Computed values

Crystal, Case, Functional, Remark, Initial-state Se 3d binding-energy shift from the perfect crystal (one atom 1.4 Å from the defect's centre) [eV], Initial-state Se 3d binding-energy shift from the perfect crystal (mean over 2 atoms 3.1 Å from the defect's centre) [eV], Initial-state Se 3d binding-energy shift from the perfect crystal (mean over 2 atoms 3.2 Å from the defect's centre) [eV], Initial-state Zn 2p binding-energy shift from the perfect crystal (mean over 4 atoms 3.5 Å from the defect's centre) [eV], "Initial-state Se 3d binding-energy shift from the perfect crystal (one atom 4.2 Å from the defect's centre, the lower in value of 2 sorts there) [eV]", "Initial-state Se 3d binding-energy shift from the perfect crystal (one atom 4.2 Å from the defect's centre, the higher in value of 2 sorts there) [eV]"
zinc selenide (ZnSe), "nearest-neighbor Al(Zn)–Li(Zn) pair, charge 0", DFT (r2SCAN), "such values missed their lab check, which had only other elements", -0.10, 0.33, -0.52, 0.01, -0.58, 0.38